DFT results

At the WC level, monoclinic TaNbP2 (Pc) (remark: doubtful: it includes the strain energy of another functional's geometry) shows an enthalpy of mixing ΔH_mix from the I41md end members NbP and TaP of -1.449 meV per atom.
According to GGA-PBE, monoclinic TaNb3P4 (C2) (remark: doubtful: it includes the strain energy of another functional's geometry) has an enthalpy of mixing ΔH_mix from the I41md end members NbP and TaP of -1.022 meV per atom.
According to HSE, Ta3NbP4 (C2) (remark: doubtful: it includes the strain energy of another functional's geometry) has an enthalpy of mixing ΔH_mix from the I41md end members NbP and TaP of -0.859 meV per atom.